| formula | method | remark | log10[k∞(200 °C)/s⁻¹] | log10[k∞(300 °C)/s⁻¹] | log10[k∞(400 °C)/s⁻¹] |
|---|---|---|---|---|---|
| gas-phase reaction NbEt5 → NbHEt4 + C2H4 | transition-state theory on ωB97M(2)//ωB97M-V | not checked against measurements; the saddle lies below the separated products | 1.0 | 3.0 | 4.4 |
| the gas-phase reaction AlH2Me → AlH + CH4 | transition-state theory on r2SCAN-D4//PBE0-D3(BJ) | not checked against measurements | -18.0 | -12.4 | -8.4 |
| gas-phase reaction SiF3(NEt2) → SiHF3 + EtN=CHMe | transition-state theory on r2SCAN-D4//PBE0-D3(BJ) | not checked against measurements | -17.8 | -12.4 | -8.6 |
| the gas-phase reaction SiEt(NMe2)3 → SiH(NMe2)3 + C2H4 | transition-state theory on r2SCAN-D4//PBE0-D3(BJ) | not checked against measurements | -26.1 | -19.4 | -14.7 |
| gas-phase reaction Sc(NMe2)3 → ScH(NMe2)2 + MeN=CH2 | transition-state theory on CCSD(T)//PBE0-D3(BJ) | not checked against measurements; the saddle lies below the separated products | -2.6 | 1.2 | 3.9 |
| gas-phase reaction TeH(NHMe) → Te + MeNH2 | transition-state theory on CCSD(T)//PBE0-D3(BJ) | not checked against measurements; the products need a change of spin | -2.9 | -0.1 | 1.9 |
| gas-phase reaction Pb(NMe2)2 → PbH(NMe2) + MeN=CH2 | transition-state theory on ωB97M(2)//PBE0-D3(BJ) | not checked against measurements | -1.4 | 1.2 | 3.1 |
| gas-phase reaction HfCl3(NiPr2) → HfHCl3 + iPrN=CMe2 | transition-state theory on r2SCAN-D4//PBE0-D3(BJ) | not checked against measurements; the saddle lies below the separated products | -5.3 | -2.0 | 0.4 |